{"compound": "hydroxyl-terminated bixbyite In2O3(111) with 3.4 bridging OH groups per square nanometer", "system": "surface In atom (bonded to 5 O; 1.5 Å below the adsorbate-free surface's top heavy atom) beside the adsorbed product of the step O-H* + Ta(NMe2)5 → O-Ta(NMe2)4* + HNMe2, coverage 0.56 per nm²", "method": "HSE06 ΔSCF on r2SCAN+rVV10 geometries", "remark": "its lab check passed, but had no case like this; the product may have lower forms", "XPS chemical shift of In 3d5/2 from the substrate component [eV]": 0.45}